Calculated properties

formula & space group & system & theory & remark & result \\
\hline
clean W(110) surface & - & C atom (bonded to H and 2 C, and to 2 W of the surface) of intact adsorbed Ru(EtCp)2, coverage 0.88 per nm² & r2SCAN ΔSCF on r2SCAN+rVV10 geometries & its lab check passed, but had no case like this; partly dissociated, with a bond stretched by over 18% & core-level C 1s binding energy (from the Fermi level, calibrated to one measured line) 284.76 eV \\
low-cristobalite SiO$_{2}$ (101) facet terminated by single silanols at 4.9/nm² & - & Si atom (bonded to 2 Cl, and to O of the surface) of intact adsorbed SiCl2, coverage 0.61 per nm² & r2SCAN ΔSCF on r2SCAN+rVV10 geometries & its lab check passed, but had no case like this; at best metastable, as a reacted form is lower & core-level Si 2p3/2 binding energy (from the vacuum level of the adsorbate-free surface, calibrated to one measured line) 107.82 eV; core-level Si 2p3/2 binding-energy shift (relative to the substrate's own line) -0.83 eV; initial-state part of the Si 2p3/2 shift (relative to the substrate's own line) -0.59 eV; final-state (screening) part of the Si 2p3/2 shift (relative to the substrate's own line) -0.24 eV \\
pre-reaction complex for the gas-phase abstraction reaction Ti(CH$_{3}$)Cl$_{3}$ + H → Ti(CH$_{3}$)Cl$_{2}$ + HCl & - & doublet & PBE0-D3(BJ)//ωB97X-D3(BJ) & not checked against measurements & enthalpy at 298 K relative to the separated reactants -2.0 kJ/mol \\
InGaZnO$_{4}$ in a low-density amorphous state at 5.24 g/cm³ & - & Ga atom (bonded to 4 O; 3.12 Å from the defect) at interstitial H (charge -1; as H on metal; nearest metals Ga at 1.6 Å, In at 2.0 Å, Ga at 2.9 Å, Ga at 3.1 Å and Ga at 3.1 Å) & r²SCAN & not checked against measurements; a learned potential made the glass; usually not the lowest form at this charge; without the cell's charged background, about 0.2 eV higher per unit of positive charge; with the core hole its sign may differ & initial-state Ga 1s binding-energy shift (relative to its element's mean in the defect-free film) -0.29 eV; initial-state Ga 1s binding-energy shift (relative to the same atom without the defect) -0.34 eV \\
an isolated pair of neutral H and Hf atoms & - & lowest electronic state found, head-on collision, by centre-of-mass energy & scalar-relativistic PBE0 & not checked against measurements; lacks spin-orbit coupling, which matters here & distance of closest approach (at 1 eV) 1.244 Å; distance of closest approach (at 3 eV) 1.155 Å; distance of closest approach (at 10 eV) 0.977 Å; distance of closest approach (at 30 eV) 0.764 Å; distance of closest approach (at 100 eV) 0.540 Å \\
Ru & P63/mmc & interstitial O at the I1 stacking fault on (0001) & RPBE on r2SCAN geometries & not checked against measurements & segregation energy (on the lowest site in the fault, negative if bound) -0.759 eV \\
acetic acid on the clean GaAs(110) surface & - & coverage 0.74 per nm², intact & RPBE-D3//r2SCAN+rVV10 & the same calculation in r2SCAN+rVV10 missed its lab check & adsorption energy (negative if bound) -0.71 eV \\
F at the [1-10] Σ11 (332) symmetric tilt grain boundary in bcc Mo & - & one solute atom per 0.93 nm² & r²SCAN & only its sign was checked against measurements & Rice-Wang change in the work of separation per solute atom (negative if embrittling) (solute at its most stable site on either fracture surface) -3.30 eV; change in the work of separation per area (solute at its most stable site on either fracture surface) -0.57 J/m² \\
the gas-phase dissociative electron attachment e⁻ + CoH(chd) → CoH⁻ + chd & - & chd: 1,3-cyclohexadiene & r2SCAN-D4//ωB97X-D3(BJ) & not checked against measurements; a ground state's spin is unsure & thermochemical threshold energy at 0 K 1.32 eV \\
Si(100)-(2×1) with two H atoms per dimer, one at each end & - & Cl atom (bonded to Si of the surface) of reacted SOCl2 (split into ClOS (on Si) and Cl (on Si)), coverage 0.85 per nm² & r2SCAN ΔSCF on r2SCAN+rVV10 geometries & not checked against measurements; other products may be lower & core-level Cl 2p3/2 binding-energy shift (relative to Cl bonded to S in gaseous SOCl2) -2.43 eV; initial-state part of the Cl 2p3/2 shift (relative to Cl bonded to S in gaseous SOCl2) -0.88 eV; final-state (screening) part of the Cl 2p3/2 shift (relative to Cl bonded to S in gaseous SOCl2) -1.55 eV \\
monoclinic ZrO2 & P21/c & interstitial H next to interstitial H, charge -1, spin 1/2, about C1 symmetry, nucleus: Zr with 7 O at 2.05 to 2.28 Å, 5.72 Å from the atom with the most spin & PBEsol on HSE06 geometries & not checked against measurements; this charge is never the stable one & quadrupole coupling eQVzz/h of ⁹¹Zr -23.4 MHz \\
H interstitial in amorphous In-Zn-O (In:Zn = 5:1) & - & 174-atom sample no. 1 & HSE06 (relaxed in HSE06) + transition-state theory with r2SCAN prefactors & a learned potential made the glass; the activation energy is too high, to judge by measurements & activation energy of the defect's diffusivity (charge +1, 100 to 400 °C) 1.08 eV; log10 of the diffusivity's Arrhenius prefactor in cm²/s (charge +1, 100 to 400 °C) -2.4 \\
an isolated pair of neutral S and Ar atoms & - & lowest electronic state found, classical scattering by the repulsive part of the potential, by centre-of-mass energy & scalar-relativistic r2SCAN & not checked against measurements & momentum-transfer cross section (at 100 eV) 3.35 Å²; momentum-transfer cross section (at 300 eV) 1.93 Å²; momentum-transfer cross section (at 1000 eV) 0.827 Å²; momentum-transfer cross section (at 3000 eV) 0.355 Å² \\
clean α-Al$_{2}$O$_{3}$(0001) surface & - & ordered monolayer of the thiol C11H22S (R-SH → RS* + H*, R = undec-10-enyl, H* on a surface anion), 3.41 molecules per nm², 2 per cell & rev-vdW-DF2 & this kind of calculation missed its lab check; such tilts were far too large & mean tilt of the tails from the surface normal 52.5 degrees \\
hydroxyl-covered monoclinic HfO$_{2}$(-111) with OH densities of 2.3 nm⁻² (terminal) and 2.3 nm⁻² (bridging) & - & surface O atom (bonded to Hf, and to Hf of the adsorbate; accepting an H bond from O; level with the adsorbate-free surface's top heavy atom) beside the adsorbed product of the step O-H* + HfCp2Me2 → O-Hf(C5H5)2Me* + CH4, coverage 0.76 per nm² & r2SCAN ΔSCF on r2SCAN+rVV10 geometries & its lab check passed, but had no case like this; the product may have lower forms & core-level O 1s binding energy (from the vacuum level of the adsorbate-free surface, calibrated to one measured line) 534.60 eV; core-level O 1s binding-energy shift (relative to the substrate's own line) -0.60 eV; initial-state part of the O 1s shift (relative to the substrate's own line) -0.60 eV; final-state (screening) part of the O 1s shift (relative to the substrate's own line) 0.00 eV \\
zinc blende Al0.75Sc0.25N with Ga on 33.3% of the cation sites & - & stress-free, one quasi-random Al20Ga16Sc12N48 cell & r2SCAN+rVV10 & - & lattice constant a 4.531 Å \\